{"formula": "Sn4Cu2Ag7Ni3", "sg": "Pm", "case": "Au incorporated on the Cu sublattice (AuCu) (next to 4 Ag, 4 Ni and 4 Sn), substituted fraction x = 1/4", "xc": "r2SCAN", "density of states within about 0.4 eV of the Fermi energy [states/eV per atom]": 0.374}
{"formula": "Pd5V2", "sg": "C2/c", "case": "(0 0 1) facet, 3.5 Å thin film", "xc": "HSE06", "magnetic moment per atom [Bohr magnetons per atom]": 0.8}
{"formula": "LiBa2RuO6", "sg": "Fm-3m", "case": "(110) surface, 5.6 Å film", "xc": "HSE06", "remark": "doubtful: it includes the strain energy of another functional's geometry", "surface formation energy [J m⁻²]": 0.4}
{"formula": "CsIBr", "sg": "Cm", "xc": "mTASK", "remark": "doubtful", "me* [m₀]": 2.67}